crystal, symmetry, system, theory, remark, result, observed
UOs2SiC, "Cmcm, #63", -, DFT-r2SCAN, -, formation energy -0.4 eV per atom, -
Nd5GaGe2O13, "P21/m, #11", -, "a learned potential, on slabs that it relaxed and DFT didn't", -, "mean surface energy of the equilibrium shape, from slabs that a learned potential relaxed and DFT didn't 1.34 J/m²; share of the equilibrium shape on its main form of face, from slabs that a learned potential relaxed and DFT didn't 17 %; flatness of the equilibrium shape, from slabs that a learned potential relaxed and DFT didn't 1.1; elongation of the equilibrium shape, from slabs that a learned potential relaxed and DFT didn't 1.11; sphericity of the equilibrium shape, from slabs that a learned potential relaxed and DFT didn't 0.94", -
Ac16Ga8AsN23, "P2, #3", -, r²SCAN+rVV10, -, formation energy -1.2 eV per atom, -
Sc2Pt2SnSb, "P-4m2, #115", -, DFT-r2SCAN, -, formation energy -1.2 eV per atom, -
Ta3Nb2O11ClF, Cmcm, -, r²SCAN+D4, -, theoretical band gap 0.0 eV, -
Ti3O4, "Pm-3m, #221", -, r²SCAN+rVV10, -, density 4.97 g/cm³; cohesive energy 6.77 eV/atom; states at Fermi level 0.416 per eV per atom, -
Sc2O2Te, "I4/mmm, #139", -, DFT-HSE06, -, theoretical least direct gap 2.48 eV, -
Sc2GeSe, "R-3m, #166", (10-14) surface, DFT-r2SCAN, -, surface energy 0.7 J/m², -
AgAlSnSe4, I-4, (100) surface, DFT-r2SCAN, -, surface energy 0.4 J/m², -
TlAg15Mg8Ge8Se32, "P-4, #81", (201) surface, DFT-r2SCAN, -, surface energy 0.3 J/m², -
WNiPt, C2/c, -, DFT-r2SCAN, -, lowest plasma frequency of any direction 2.56 eV; highest plasma frequency of any direction 5.71 eV; plasma frequency along a 5.18 eV; plasma frequency along b 2.56 eV; plasma frequency along c 4.88 eV; root-mean-square Fermi velocity 4.08 10⁵ m/s, -
Cu2WTe4, P-42c, -, r²SCAN+rVV10, -, volume 28 Å³ per atom, -
NdBi2CuO4Cl2, I-4m2, -, DFT-HSE06, 4f levels left out, theoretical least direct gap 1.88 eV, -
Hf2TiC3, P-3m1, dilute Cu solute, DFT-r2SCAN, -, heat of solution of Cu 1.94 eV; heat of solution of Cu at saturation 1.94 eV; change of volume by one atom of Cu 9.2 Å³; excess of the heat at saturation over that from the element 0.00 eV, -
VBO4, "I41/amd, #141", -, DFT-r2SCAN, -, formation energy -2.3 eV per atom, -
GaAl3O6, "Cm, #8", (100) surface, DFT-r2SCAN, -, surface energy 0.8 J/m², -
Mg5Zn2AlSbTe7, "Pmm2, #25", carriers: holes, DFT-HSE06, -, "hole mass in HSE06, in the lightest direction 0.19 mₑ; assured density-of-states mass of the holes in HSE06 0.72 mₑ; complexity factor of the holes in HSE06 2.1; assured complexity factor of the holes in HSE06 2.1; least vertical distance from the holes' band to the next, near its edge, in HSE06 0.09 eV", -
Y2O2Te, "I4/mmm, #139", -, DFT-HSE06, -, theoretical band gap 1.6 eV, -
KSc3Zr2Os2Ir2Au2, "P4/mmm, #123", -, DFT-PBEsol, -, net magnetic moment 0.0 μB per atom, -
SrZn2O3, Immm, -, DFT-HSE06, -, theoretical least direct gap 3.62 eV; theoretical band gap with spin-orbit coupling 2.98 eV; density 5.96 g/cm³; energy above competing phases 45 meV/atom, -
NiHfS2, "P3m1, #156", -, DFT-r2SCAN, -, theoretical least direct gap 0.62 eV, -
MoSi62As, R3m, -, DFT-r2SCAN, -, volume 20 Å³ per atom, -
KTi9NbGa26O5, I4mm, (001) surface, DFT-r2SCAN, -, surface energy 0.7 J/m², -
WSi2, C2/c, -, DFT-r2SCAN, -, density 9.92 g/cm³; cohesive energy 6.03 eV/atom; states at Fermi level 0.054 per eV per atom, "WSi2 (tetragonal, I4/mmm): density = 9.87 g/cm³ (theoretical density)"